[r²SCAN] cubic Ir1 Zn7 (Fm-3m, no. 225): mean atomic volume = 13.8 Å3/atom